Compound  Space group  Case  Method  Magnetic moment of Ru [μB]
elemental rhodium  Fm3̄m  ruthenium on a lattice site, supercell, N_sites = 108  r2SCAN meta-GGA  0.00